First-principles data

| Compound | Space group | Theory | Real part of the dielectric constant at a wavelength of 633 nm | Imaginary permittivity ε″ at 633 nm |
|---|---|---|---|---|
| BiZr2Se6 | C2/m, monoclinic | r2SCAN+rVV10 | 15 | 11 |